First-principles data

an extra Nb atom in amorphous Ta40W35Si25, relaxed from the largest voids, mean over sites
functional: RPBE on r²SCAN geometries
remark: not checked against measurements; a learned potential made the glass; the glass settled further at some sites
E_sol (ref. bulk Nb): 1.21 eV

FE Hf0.5Zr0.5O2(111) (Pca2_1) between (111)-oriented platinum plates with no voltage across them, 6 cation planes thick, ordered alloy, fcc Pt strained to fit the film, abrupt single-domain model, polarization counted from cubic fluorite, polarized from bottom to top, with one O vacancy just under cation plane 6 from the bottom (by its place in the cubic fluorite), on a site that is fourfold in the bulk, one per 45 Å², neutral cell, planes counted from the interface that the polarization points away from
functional: r²SCAN+rVV10
remark: not checked against measurements; an electrode reconstructed
average cation Bader charge in cation layer 1: 2.62 e
average cation Bader charge in cation layer 2: 2.67 e
average cation Bader charge in cation layer 3: 2.67 e
average cation Bader charge in cation layer 4: 2.67 e
average cation Bader charge in cation layer 5: 2.66 e
average cation Bader charge in cation layer 6: 2.49 e

Ta(CH3O)4(NH) adsorbed on N-terminated ε-TaN(10-11)
functional: rev-vdW-DF2
adsorbate net charge from Bader charge analysis: -0.90 e
work function change upon adsorption at one adsorbate per 1.96 nm²: -0.64 eV
largest harmonic frequency of the adsorbed species: 3242 1/cm

the reaction MoO2(acac)2* → MoO(acac)2* + O* on Mo(110) precovered with 1.7 acac per nm², 1.75 nm² cell, acac: acetylacetonate
functional: rev-vdW-DF2
remark: this method missed its lab check on clean surfaces' barriers; the saddle has no imaginary mode on a rigid slab; the layer rearranges into a higher form than its reference, and a lower one may exist; the search may have missed a lower arrangement of the layer
intrinsic activation energy of the surface step, from the adsorbed reactant: 0.82 eV
transition-state energy relative to the gas-phase reactant: -4.62 eV
transition-state energy relative to that on the clean surface, both referenced to the gas phase: 1.19 eV

FeCl(CO)3(g) dissociating to FeCl(CO)2(g) and CO(g)
functional: CCSD(T)//ωB97X-D3(BJ)
remark: not checked against measurements; some of this molecule's thresholds have a large triples correction; a ground state's spin is unsure
BDE at 0 K: 0.97 eV

diamond-cubic Ge [Fd-3m], Co_Ge, neutral charge state, 1 unpaired electron, defect concentration 1 × 10²⁰ cm⁻³
functional: HSE06 (partly with r²SCAN force constants) + T-matrix and Boltzmann transport
remark: the same calculation in r2SCAN missed its lab check; leaves out scattering by the defect's spin or reorientation; from a small supercell, whose images affect the defect strongly
lattice thermal conductivity reduction at 300 K: 49 %
increase in inverse thermal conductivity at 300 K: 14 m K/kW

hydroxylated m-ZrO2(001) with 7.5 bridging OH groups per nm², reaction O-H* + AlEt3 → O-AlEt2* + C2H6 (first ligand exchange), periodic surface cell, 1.07 nm²
functional: rev-vdW-DF2//r²SCAN+rVV10
remark: r2SCAN+rVV10 missed its lab check on barriers; the path ends above the lowest product, and the step's own rise may be far lower
E_a,overall incl. desorption (largest energy increase from any state to a later one): 0.28 eV

hexagonal La2O3, Sc_La, overall spin moment 1 μB when the defect charge is +1, 0 μB when it is 0
functional: r2SCAN
remark: one charge would lose its carrier to a band; the host also self-traps holes; such energies were too low in their lab check
vertical optical transition energy for hole ionization at q = +1: 0.65 eV

4H-SiC [P63mc], Be on Si's site next to interstitial F, 4H polytype, charge -1, C1 symmetry
functional: HSE06 at r²SCAN's lattice
bond length r(F–C) in the defect centre: 1.425 Å
bond length r(Be–F) in the defect centre: 1.538 Å

cobalt acetylacetonate complex Co(acac)3 adsorbed on Co(0001), acac: acetylacetonate
functional: rev-vdW-DF2
remark: this method missed its lab check
binding energy to the surface (negative if bound): -2.61 eV
formation energy taking Co(s), CH4(g), H2O(g) and H2(g) as the reference states: 13.36 eV

rutile GeO2 [P42/mnm], Pd on Ge's site
functional: HSE06
FWHM at 300 K of the luminescence from hole capture by a centre of charge -1: 0.71 eV

amorphous In-Ga-Zn-O (In:Ga:Zn = 2:3:1), O atom (bonded to 1 In, 1 Ga and 1 Zn; 3.89 Å from the defect) at interstitial H (charge +1; as a hydroxyl; nearest metals Zn at 2.3 Å, Ga at 2.6 Å, In at 2.6 Å, In at 2.7 Å and Ga at 2.9 Å)
functional: LAK on r²SCAN geometries
remark: such values missed their lab check; a learned potential made the glass
¹⁷O C_Q: 4.38 MHz

pristine Ir(111), Ir atom (bonded to 5 C, and to 3 Ir of the surface) of intact adsorbed (1,5-cyclooctadiene)(ethylcyclopentadienyl)iridium, at a coverage of 0.63/nm²
functional: r²SCAN on r²SCAN+rVV10 geometries
remark: partly dissociated, with a bond stretched by over 18%
net Bader charge of the iridium atom in the ground state: 0.41 e
net Bader charge of the core-ionized iridium atom, core-hole charge included: 0.20 e
increase in the adsorbate's Bader electron population with the core hole (an overestimate of the charge transfer): 1.03

gas-phase dissociation BBr3(NHMe2) → BBr3 + HNMe2
functional: B2GP-PLYP-D3(BJ)//ωB97X-D3(BJ)
remark: not checked against measurements
BDE at 0 K: 1.47 eV

diamond cubic Si [Fd-3m], interstitial Al, charge +2, 1 unpaired electron, no free-carrier scattering
functional: HSE06 (partly with r²SCAN force constants) + T-matrix and Boltzmann transport
remark: the same calculation in r2SCAN missed its lab check on dopants that give free carriers; leaves out scattering by the defect's spin or reorientation
critical defect density n_c for a 10% loss of lattice thermal conductivity (LTC) at 300 K: 1.4e+19 cm^-3
critical defect density n_c for a 50% loss of lattice thermal conductivity (LTC) at 300 K: 2.9e+20 cm^-3

lone sodium (Na) atom on free-standing pristine monolayer 1H-WSe2, lattice stretched 2% in both in-plane directions
functional: HSE06+rVV10 on r²SCAN+rVV10 geometries
remark: not checked against measurements
penetration barrier through the sheet from the landing site: 4.92 eV

w-AlN, B_Al-S_N, lowest-energy configuration for each charge state
functional: DD-r²SCAN
remark: not checked against measurements
trace of the relaxation volume tensor for q = -1, E_F at the VBM: 7.1 Å^3
trace of the relaxation volume tensor for q = -1, E_F at the CBM: 0.1 Å^3
sensitivity of the defect formation energy to biaxial tensile strain in the (001) plane, charge state -1, electron chemical potential at the VBM: -232 meV/%
dE_f/dε for uniaxial stress ∥ [100] (ε > 0 in tension, q = -1, E_F = E_VBM, min. over orientations): -124 meV/%
strain coefficient of the formation energy (tension positive) for uniaxial loading along [100] with free lateral relaxation, most positive over orientations, charge -1, Fermi level at E_V: 1 meV/%

InP (110) surface, otherwise clean, reaction H2(g) + CH3* → H* + CH4(g) (exchange with a surface group; the molecule's H atom bonds to the surface group's C atom, and the rest of the molecule stays on the surface) at a surface In atom, neighbouring P site occupied by H, cell area 1.47 nm²
functional: r²SCAN+rVV10
remark: not checked against measurements
ΔE_ads before reaction (negative if bound): -0.10 eV
energy of the separated products relative to the separated reactants: -0.10 eV
product-complex energy relative to the separated reactants (products adsorbed, not yet desorbed): -0.35 eV
desorption energy of the gas-phase product: 0.25 eV

amorphous In-Ga mixed oxide with a molar In-to-Ga ratio of 1:1, Ga atom (bonded to 5 O; 3.86 Å from the defect) at interstitial H (charge -1; as H on metal; nearest metals In at 1.8 Å, In at 2.1 Å, Ga at 2.7 Å, In at 3.2 Å and Ga at 3.4 Å)
functional: r2SCAN
remark: not checked against measurements; a learned potential made the glass; usually not the lowest form at this charge; includes a lasting rearrangement of the glass; without the cell's charged background, about 0.2 eV higher per unit of positive charge; with the core hole its sign may differ
initial-state Ga 1s core-level binding energy shift relative to the Ga average in the defect-free film: 0.44 eV
Ga 1s binding energy shift in the initial-state approximation, relative to the same atom without the defect: 0.30 eV

the gas-phase protolysis SnCl2 + HBr → SnBrCl + HCl
functional: PW6B95-D3(BJ)//ωB97X-D3(BJ)
ΔH_rxn at 298 K: -12.5 kJ mol⁻¹

amorphous Ga-Zn oxide (Ga:Zn = 1:1), O atom (bonded to 3 Ga; 3.17 Å from the defect) at an O vacancy (charge 0; the missing O was bonded to 2 Ga and 1 Zn; nearest metals Zn at 1.4 Å, Ga at 1.7 Å, Ga at 3.0 Å, Ga at 3.1 Å and Ga at 3.4 Å)
functional: HSE06 on r²SCAN geometries
remark: such values missed their lab check; a learned potential made the glass
¹⁷O C_Q: 5.88 MHz

monolayer MoS2 with one in 16 top-layer S atoms missing, etch step CH3Cl(g) → CH3 (near the surface, with no covalent bond to it) + Cl (on 3 Mo) (CH3Cl breaking its C-Cl bond), supercell cross-section 1.40 nm²
functional: transition-state theory on rev-vdW-DF2//r²SCAN+rVV10
remark: not checked against measurements
log10 of the forward rate per vacant site (s⁻¹) from the gas at a reactant partial pressure of 1 Torr and 25 °C: -3.9
log10 of the forward rate per vacant site (s⁻¹) from the gas at a reactant partial pressure of 1 Torr and 250 °C: -1.2
log10 of the forward rate per vacant site (s⁻¹) from the gas at a reactant partial pressure of 1 Torr and 600 °C: 0.5
log₁₀[k(25 °C)/s⁻¹] for reaction from the adsorbed complex: 0.9
log₁₀[k(250 °C)/s⁻¹] for reaction from the adsorbed complex: 5.2
log₁₀[k(600 °C)/s⁻¹] for reaction from the adsorbed complex: 7.5

amorphous Ga-Zn mixed oxide with a molar Ga-to-Zn ratio of 5:1, Ga atom (bonded to 5 O; to 4 O without the defect; 2.90 Å from the defect) at interstitial H (charge -1; as a hydroxyl; nearest metals Zn at 2.2 Å, Ga at 2.6 Å, Ga at 2.7 Å, Ga at 2.8 Å and Ga at 2.9 Å)
functional: r2SCAN
remark: not checked against measurements; a learned potential made the glass; metals trap two of the electrons; includes a lasting rearrangement of the glass; without the cell's charged background, about 0.2 eV higher per unit of positive charge; with the core hole its sign may differ
initial-state Ga 1s core-level binding energy shift relative to the Ga average in the defect-free film: 0.42 eV
Ga 1s binding energy shift in the initial-state approximation, relative to the same atom without the defect: 0.27 eV

formation of cyclo[C(CHCH)CHCHCHCH]* and H* from cyclo[C(CHCH2)CHCHCHCH]* on the RuAl(110) facet with Al/Ru termination
functional: rev-vdW-DF2
remark: this method missed its lab check
intrinsic activation energy of the surface step, from the adsorbed reactant: 0.23 eV